First-principles data

| Compound | Space group | Case | Functional | Result | experimental value |
|---|---|---|---|---|---|
| CsSbTeO6 | P312 | - | r2SCAN meta-GGA | density 4.841 g/cm³; mean distance to the nearest neighbour 2.076 Å; lattice constant a 5.261 Å; lattice constant c 6.843 Å; mean distance from the Sb site to its 6 nearest neighbours 2.001 Å | - |
| VTa2Ge6 | C222 | - | r2SCAN meta-GGA | density 10.07 g/cm³; mean distance to the nearest neighbour 2.615 Å; lattice constant a 4.893 Å; lattice constant b 8.554 Å; lattice constant c 6.685 Å; mean distance from the V site to its 10 nearest neighbours 2.742 Å | - |
| Zn3HgTeSe3 | Pm | - | HSE06 hybrid DFT | density 6.080 g/cm³; mean distance to the nearest neighbour 2.521 Å; lattice constant a 5.928 Å; lattice constant b 4.187 Å; lattice constant c 8.376 Å; β of the conventional cell 90.19 ° | - |
| GeZr4S3Se7 | P3m1 | - | r²SCAN+D3(BJ) | density 4.984 g/cm³; mean distance to the nearest neighbour 2.614 Å; lattice constant a 3.711 Å; lattice constant c 30.34 Å; mean distance from the Ge site to its 6 nearest neighbours 2.592 Å | - |
| Zn2RuSc | I4/mmm | - | r2SCAN meta-GGA | density 7.684 g/cm³; mean distance to the nearest neighbour 2.694 Å; lattice constant a 3.810 Å; lattice constant c 8.242 Å; mean distance from the Sc site to its 12 nearest neighbours 2.769 Å | - |
| Ni2Pt3Ru | P3m1 | - | r2SCAN meta-GGA | density 16.14 g/cm³; mean distance to the nearest neighbour 2.592 Å; lattice constant a 2.711 Å; lattice constant c 12.99 Å; mean distance from the Pt site to its 12 nearest neighbours 2.730 Å | - |
| CsKAu2F8 | Imm2 | - | DFT (PBEsol) | density 5.554 g/cm³; mean distance to the nearest neighbour 2.075 Å; lattice constant a 5.443 Å; lattice constant b 6.519 Å; lattice constant c 12.10 Å; mean distance from the K site to its 12 nearest neighbours 3.106 Å | - |
| Li2KCsTe2 | P4mm | - | r2SCAN meta-GGA | density 3.628 g/cm³; mean distance to the nearest neighbour 3.131 Å; lattice constant a 4.938 Å; lattice constant c 8.280 Å; mean distance from the Te site to its 4 nearest neighbours 2.884 Å | - |
| InGa3N4 | Amm2 | - | r2SCAN meta-GGA | density 6.365 g/cm³; mean distance to the nearest neighbour 1.969 Å; lattice constant a 3.264 Å; lattice constant b 6.548 Å; lattice constant c 9.278 Å; mean distance from the N site to its 4 nearest neighbours 2.006 Å | - |
| SnSiGe4N8 | Pm | - | r2SCAN meta-GGA | density 5.175 g/cm³; mean distance to the nearest neighbour 1.819 Å; lattice constant a 7.994 Å; lattice constant b 3.105 Å; lattice constant c 8.108 Å; β of the conventional cell 118.9 ° | - |
| Hg2Mg2S3Se | P3m1 | - | HSE06 hybrid DFT | density 5.156 g/cm³; mean distance to the nearest neighbour 2.512 Å; lattice constant a 4.152 Å; lattice constant c 13.48 Å; mean distance from the Hg site to its 4 nearest neighbours 2.584 Å | - |
| Nb3VC2P2 | P3m1 | - | r2SCAN meta-GGA | density 6.631 g/cm³; mean distance to the nearest neighbour 2.266 Å; lattice constant a 3.254 Å; lattice constant c 11.35 Å; mean distance from the V site to its 3 nearest neighbours 2.118 Å | - |
| ZnRb3F6 | P-1 | - | DFT (PBEsol) | density 4.000 g/cm³; mean distance to the nearest neighbour 2.192 Å; lattice constant a 6.201 Å; lattice constant b 6.247 Å; lattice constant c 6.410 Å; mean distance from the Rb site to its 6 nearest neighbours 2.810 Å | - |
| CuAgZn | I4mm | - | r2SCAN meta-GGA | density 9.293 g/cm³; mean distance to the nearest neighbour 2.574 Å; lattice constant a 2.900 Å; lattice constant c 10.06 Å; mean distance from the Zn site to its 12 nearest neighbours 2.717 Å | - |
| SrAgO2 | C2/m | - | r2SCAN meta-GGA | density 6.127 g/cm³; mean distance to the nearest neighbour 2.172 Å; lattice constant a 7.231 Å; lattice constant b 9.510 Å; lattice constant c 3.587 Å; β of the conventional cell 90.76 ° | - |
| GaCuMg4 | I422 | - | r2SCAN meta-GGA | density 3.372 g/cm³; mean distance to the nearest neighbour 2.730 Å | - |
| B2 RuTi | Pm-3m | - | r2SCAN meta-GGA | density 8.542 g/cm³; mean distance to the nearest neighbour 2.659 Å; lattice constant a 3.071 Å; mean distance from the Ti site to its 8 nearest neighbours 2.659 Å | a = 3.07 Å (B2) |
| Y3GeTeSe | C2 | - | r2SCAN meta-GGA | density 5.713 g/cm³; mean distance to the nearest neighbour 2.898 Å; mean distance from Te to its 6 nearest neighbours 3.069 Å; mean distance from Se to its 6 nearest neighbours 2.987 Å | - |
| BAs | R-3m | - | r2SCAN meta-GGA | density 5.130 g/cm³; mean distance to the nearest neighbour 1.913 Å; lattice constant a 3.397 Å; lattice constant c 16.66 Å; mean distance from the As site to its 4 nearest neighbours 2.167 Å | BAs (F-43m): density 5.22 g/cm³ |
| Ga4Zr3Hf | Cm | - | r2SCAN meta-GGA | density 7.971 g/cm³; mean distance to the nearest neighbour 2.662 Å; lattice constant a 7.853 Å; lattice constant b 7.624 Å; lattice constant c 5.454 Å; β of the conventional cell 111.1 ° | - |
| Zn4BeTe5 | I-4m2 | - | r2SCAN meta-GGA | density 5.517 g/cm³; mean distance to the nearest neighbour 2.596 Å; lattice constant a 4.254 Å; lattice constant c 30.22 Å; mean distance from the Te site to its 4 nearest neighbours 2.610 Å | - |
| BaKSeI | P4/mmm | - | r2SCAN meta-GGA | density 4.006 g/cm³; mean distance to the nearest neighbour 3.358 Å; lattice constant a 4.749 Å; lattice constant c 7.026 Å; mean distance from the I site to its 6 nearest neighbours 3.410 Å | - |
| Sc2S3 | R-3c | - | r2SCAN meta-GGA | density 2.918 g/cm³; mean distance to the nearest neighbour 2.555 Å; lattice constant a 6.453 Å; lattice constant c 17.62 Å; mean distance from the Sc site to its 6 nearest neighbours 2.586 Å | Sc2S3 (Fddd): density 2.91 g/cm³ |
| InSn3O | Pm-3m | biaxially strained by +2% in the (001) plane | r2SCAN meta-GGA | density 6.847 g/cm³; mean distance to the nearest neighbour 2.641 Å; shortest distance from Sn to its first shell of neighbours 2.396 Å; longest distance from Sn to its first shell of neighbours 2.482 Å; strain normal to the (001) plane -1.545 % | - |
| PdScP | F-43m | - | r2SCAN meta-GGA | density 5.695 g/cm³; mean distance to the nearest neighbour 2.585 Å; lattice constant a 5.969 Å; mean distance from the P site to its 4 nearest neighbours 2.585 Å | - |
| NiAlAs | F-43m | - | r2SCAN meta-GGA | density 6.020 g/cm³; mean distance to the nearest neighbour 2.432 Å; lattice constant a 5.617 Å; mean distance from the As site to its 4 nearest neighbours 2.432 Å | - |
| GaZn2LiSe4 | I-42m | - | r2SCAN meta-GGA | density 4.737 g/cm³; mean distance to the nearest neighbour 2.438 Å; lattice constant a 5.735 Å; lattice constant c 11.15 Å; mean distance from the Se site to its 4 nearest neighbours 2.461 Å | - |
| Ba2GaSi3 | Pmm2 | - | r2SCAN meta-GGA | density 4.589 g/cm³; mean distance to the nearest neighbour 2.747 Å; lattice constant a 4.211 Å; lattice constant b 5.137 Å; lattice constant c 7.170 Å; mean distance from the Ba site to its 12 nearest neighbours 3.523 Å | - |
| Ge6S2Te3Se | Cm | - | DFT (PBEsol) | density 5.702 g/cm³; mean distance to the nearest neighbour 2.631 Å; lattice constant a 20.56 Å; lattice constant b 4.005 Å; lattice constant c 7.205 Å; β of the conventional cell 109.2 ° | - |
| AcRbSeTe | R3m | - | r2SCAN meta-GGA | density 5.365 g/cm³; mean distance to the nearest neighbour 3.312 Å; lattice constant a 4.735 Å; lattice constant c 24.83 Å; mean distance from the Rb site to its 6 nearest neighbours 3.630 Å | - |
| NiRhZn4 | I4/mmm | - | r2SCAN meta-GGA | density 7.484 g/cm³; mean distance to the nearest neighbour 2.484 Å; lattice constant a 5.894 Å; lattice constant c 5.405 Å; mean distance from the Zn site to its 4 nearest neighbours 2.484 Å | - |
| In3Pd2Mg | P6/mmm | - | r2SCAN meta-GGA | density 7.589 g/cm³; mean distance to the nearest neighbour 2.848 Å; lattice constant a 5.813 Å; lattice constant c 4.348 Å; mean distance from the In site to its 8 nearest neighbours 2.827 Å | - |